DFT results

Within optB88-vdW, Pt1 Sn3 Sr1 (Fmm2, orthorhombic) is found to have a near-Fermi-level density of states (DOS, window half-width ≈ 0.4 eV) of 0.368 states/eV per atom.
YAgSe2 (P-421m) was studied in GGA-PBEsol, where its stiffness matrix element C13 equals 43.91 GPa, its stiffness matrix element C33 equals 76.48 GPa, its stiffness matrix element C44 equals 30.22 GPa, its ν (Hill average) equals 0.288, its speed of sound (longitudinal, polycrystalline) equals 3.908 km s⁻¹ and its transverse sound velocity v_t of the polycrystalline aggregate equals 2.131 km s⁻¹.
NaAcPH (P4/nmm) was studied in GGA-PBEsol, where its lowest zone-center optical phonon frequency (negative if imaginary) equals 77.74 cm-1.
Mo2 S5 Se1 W1 (P3m1, trigonal) was studied in LDA (remark: doubtful: it includes the strain energy of another functional's geometry), where its formation energy equals -1.01 eV per atom.